Simulation summary

Within DFT-PBE, MoO4Ta in P21/c, monoclinic is found to have a density of 8.595 g/cm³, a mean distance to the nearest neighbour of 2.027 Å, a lattice constant a of 5.114 Å, a lattice constant b of 5.074 Å, a lattice constant c of 5.079 Å and a β of the conventional cell of 91.94 °.